With r²SCAN, we obtain for a neutral As-site vacancy (V_As) in HfAsO4F (C2/m) (periodic cell with 28 atoms) a total magnetization of the cell of 1 μ_B and a maximum local spin moment of 0.821 μ_B.

Calculations on a Se atom occupying a Br lattice site (Se_Br) in YClBr2 (C2/m) (substituted fraction x = 1/16) with rVV10 yield a total magnetization of the cell of 1 μ_B and a maximum local spin moment of 0.636 μ_B.

Calculations on S substituting for Se in Ba2Ag2NiO2Se2 (I4/mmm) (1 in 8) with HISS (remark: doubtful: the cells may be in different spin or electronic states, so their differences needn't come from the stated change) yield a total magnetization of the cell of 6 μ_B.

Calculations on a neutral Cl-site vacancy (V_Cl) (site 1 of 3) in tantalum tetrachloride (C2/m) (periodic cell with 40 atoms) with rVV10 yield a total magnetization of the cell of 1 μ_B and a maximum local spin moment of 0.183 μ_B.

Calculations on Sb substituting for Se in MgIn2Se4 (Fd-3m) (3.12% Sb) with HSE yield a total magnetization of the cell of 1 μ_B and a maximum local spin moment of 0.369 μ_B.

Calculations on a Pb atom occupying a Na lattice site (Pb_Na) (site 1 of 2) in KNa2LaCl6 (R3) (substituted fraction x = 1/6) with BLYP yield a total magnetization of the cell of 1 μ_B and a maximum local spin moment of 0.298 μ_B.

With HSE, we obtain for a P atom occupying a Se lattice site (P_Se) (site 1 of 4) in yttrium fluoroselenide (P21/m) (x_P = 12.5%) (remark: doubtful) a total magnetization of the cell of 0.500 μ_B and a maximum local spin moment of 0.273 μ_B.

Calculations on a Ni atom occupying a W lattice site (Ni_W) in scheelite-type barium tungstate (I41/a) (substituted fraction x = 1/8) with GGA-PBEsol yield a total magnetization of the cell of 4 μ_B and a maximum local spin moment of 1.474 μ_B.

Calculations on a Bi atom occupying a Ge lattice site (Bi_Ge) in orthorhombic copper germanate (Pmma) (x_Bi = 25%) with r²SCAN+D3(BJ) (remark: not the ground state) yield a total magnetization of the cell of 3.042 μ_B and a maximum local spin moment of 0.664 μ_B.

Calculations on a neutral Cl-site vacancy (V_Cl) in a sheet of palladium(II) chloride (periodic cell with 36 atoms) with r²SCAN yield a total magnetization of the cell of 1 μ_B and a maximum local spin moment of 0.603 μ_B.

With r²SCAN+D3(BJ)-ATM, we obtain for Bi substituting for S (site 2 of 3) in HgZn3S4 (Pmn21) (1 in 16) a total magnetization of the cell of 1 μ_B and a maximum local spin moment of 0.239 μ_B.

Calculations on Sb substituting for C in CuBC4N4 (P-43m) (1 in 16) with PBEsol+SOC (remark: doubtful) yield a total magnetization of the cell of 0.321 μ_B, a maximum local spin moment of 0.079 μ_B and a magnitude of the largest atomic orbital magnetic moment of 0.000 μ_B.

With mBEEF, we obtain for a Li atom occupying a Mg lattice site (Li_Mg) in MgPt3O6 (Cmmm) (substituted fraction x = 1/4) (remark: doubtful) a total magnetization of the cell of 0.333 μ_B and a maximum local spin moment of 0.082 μ_B.

Calculations on W substituting for U in YUO4 (I41/amd) (1 in 4) with HSE yield a total magnetization of the cell of 4 μ_B and a maximum local spin moment of 0.899 μ_B.

Calculations on a Rh atom occupying a Zn lattice site (Rh_Zn) in spinel zinc gallate (Fd-3m) (substituted fraction x = 1/4) with PBEsol+SOC yield a total magnetization of the cell of 2.984 μ_B, a maximum local spin moment of 2.096 μ_B and a magnitude of the largest atomic orbital magnetic moment of 0.297 μ_B.

Calculations on Au substituting for Ni in NiO (Fm-3m) (6.25% Au) with r²SCAN (remark: not the ground state) yield a total magnetization of the cell of 29 μ_B and a maximum local spin moment of 1.699 μ_B.

Calculations on In substituting for Ca in SrCa2O3 (P-3m1) (1 in 8) with GGA-PBEsol (remark: doubtful) yield a total magnetization of the cell of 0.124 μ_B and a maximum local spin moment of 0.041 μ_B.

Calculations on In substituting for Mg in MgVO3 (Cmcm) (1 in 6) with WC yield a total magnetization of the cell of 6.952 μ_B and a maximum local spin moment of 1.101 μ_B.

Calculations on a Se atom occupying an O lattice site (Se_O) in Sr4NiO6 (R-3c) (x_Se = 8.33%) with r²SCAN (remark: doubtful: the moment doesn't fit the electron count, so bands are partly filled on this k-mesh) yield a total magnetization of the cell of 0.667 μ_B and a maximum local spin moment of 0.406 μ_B.

Calculations on a neutral C-site vacancy (V_C) in Cs2MgFeC6N6 (Fm-3m) (periodic cell with 32 atoms) with GGA-PBEsol yield a total magnetization of the cell of 2 μ_B and a maximum local spin moment of 1.117 μ_B.

Calculations on a Hf atom occupying a Te lattice site (Hf_Te) in beta-tellurium trioxide (substituted fraction x = 1/8) with GGA-PBEsol yield a total magnetization of the cell of 2 μ_B and a maximum local spin moment of 0.133 μ_B.

With GGA-PBEsol, we obtain for a neutral H interstitial in Na2TlBiI6 (R3) (30-atom cell) a total magnetization of the cell of 1 μ_B and a maximum local spin moment of 0.372 μ_B.

Calculations on a neutral Cr-on-Sc antisite defect (Cr_Sc) in ScVCr2O6 (R3) (periodic cell with 40 atoms) with r²SCAN yield a total magnetization of the cell of 13 μ_B and a maximum local spin moment of 2.558 μ_B.

Calculations on Ag substituting for Zn (site 3 of 4) in BeZn4S3Te2 (R3m) (25% Ag) with GGA-PBEsol (remark: doubtful) yield a total magnetization of the cell of 0.101 μ_B and a maximum local spin moment of 0.047 μ_B.